Zr in place of Hf at the 180° domain wall on (010) in polar orthorhombic (Pca21) HfO2, with the tetragonal pattern kept and the polar layers in register, at +1% biaxial strain across the polar axis, charge 0, defect at (0, 0, 0) of the non-polar parent's cell, one defect per 53 Å² of wall; LDA on r2SCAN+rVV10 geometries (remark: not checked against measurements); defect-to-DW binding energy (positive means attraction) 0.025 eV; magnitude of the energy change of the defect from one domain to the other 0.000 eV
clean Si(001)-(2×1) surface, reaction SnH4(g) → SnH3* + H* (dissociative adsorption) at neighbouring atoms of two dimers in one row (bare Ge and bare Ge), 2.36 nm² simulation cell; transition-state theory on r2SCAN+rVV10 (remark: this method missed its lab check on barriers; a barrierless path may exist; a state with two lone dangling bonds may have a lower, spin-polarized form); base-10 logarithm of the rate constant (s⁻¹) at 1000 °C, with the adsorbed state as the initial state 11.2
bare W(110) versus methylated amorphous SiO2 (a model of SiOCH), with 2.8 Si-CH3 and 1.4 OH per nm², initial uptake of bis(ethylcyclopentadienyl)ruthenium after the inhibitor 3-hexyne (100 Pa; a layer with a one-molecule gap in each cell wherever it stays), precursor at 10 Pa; transition-state theory on optB88-vdW//r2SCAN+rVV10 (no better than guessing on published processes) (remark: r2SCAN+rVV10 missed its lab check on sticking probabilities; first steps on ideal surfaces, not a film's selectivity; one patch of a glass that a learned potential made; the slab may have a lower form; this approach missed its lab check on selectivity; uptake on SiOCH may be too high; uptake on W(110) may be too low); lg of the substrate-to-substrate uptake rate ratio, W(110) divided by SiOCH, T = 250 °C 10.3; lg of the substrate-to-substrate uptake rate ratio, W(110) divided by SiOCH, T = 350 °C 7.8
gaseous NEtMe⁻, singlet, anion of: ethylmethylaminyl radical; ωB97X-D3(BJ); minimum bond length d_min(C–H) 1.095 Å; largest bond distance r(C–H) 1.131 Å; C–C bond length 1.529 Å; minimum bond length d_min(C–N) 1.410 Å; largest bond distance r(C–N) 1.416 Å
CHCC on the mixed aluminum/iridium-terminated IrAl (110) surface; optB88-vdW//rev-vdW-DF2 (remark: the same calculation in rev-vdW-DF2 missed its lab check); formation energy w.r.t. CH₄(g) + H₂(g) 5.25 eV
Σ3 (445̄)/(2̄2̄7)[11̄0] asymmetric tilt grain boundary in CsCl-type RhAl; PBEsol + Landauer transport (remark: the same calculation in r2SCAN missed its lab check on pure metals' clean boundaries; may not be converged); RA product 4.10 fΩ m²; 1 − T̄ for electrons incident from the (445̄) grain (T̄ = mean transmission probability) 63.5 %; 1 − T̄ for electrons incident from the (2̄2̄7) grain (T̄ = mean transmission probability) 65.5 %; Landauer conductance per unit area 0.1571 ×10¹⁵ S/m²
two-atom system of uncharged Hf and Ir in free space, lowest state found, referenced to the free atoms; scalar-relativistic LDA (remark: not checked against measurements); interatomic potential at 0.45 Å 7316.1 eV; interatomic potential at 0.5 Å 5140.5 eV; interatomic potential at 0.6 Å 2593.6 eV; interatomic potential at 0.7 Å 1398.8 eV; interatomic potential at 0.8 Å 788.1 eV; interatomic potential at 0.9 Å 454.6 eV
amorphous indium-zinc oxide (1:3 In:Zn), O atom (neighbours Zn at 1.87 Å (which has 3 O), Zn at 2.00 Å (5 O), Zn at 2.01 Å (4 O), In at 2.26 Å (6 O); 3.16 Å from the defect) at an O vacancy (charge 0; the missing O was bonded to 1 In and 3 Zn; nearest metals Zn at 1.7 Å, Zn at 1.8 Å, In at 2.0 Å, Zn at 2.4 Å and In at 3.3 Å), spectrum broadened by 1 eV, photon energies calibrated using the experimental ZnO peak; r2SCAN with a full core hole (remark: not checked against measurements; a learned potential made the glass); O K-edge XANES peak height (absolute cross section, peak 1 of 3) 1.09 Mb; O K-edge XAS peak cross-section (peak 2 of 3) 0.71 Mb; peak absorption cross section σ_peak at the oxygen K edge (3rd peak out of 3) 0.68 Mb